Simulation summary

HSE06+SOC predicts that positive charge carriers (holes) in Ag1 P1 S3 (No. 12) has a thermopower at 600 K for a doping level of 1e+18 cm⁻³ of 754 μV/K, a thermopower at 600 K for a doping level of 1e+19 cm⁻³ of 555 μV/K, a thermopower at 600 K for a doping level of 1e+20 cm⁻³ of 357 μV/K and a thermopower at 600 K for a doping level of 1e+21 cm⁻³ of 162 μV/K.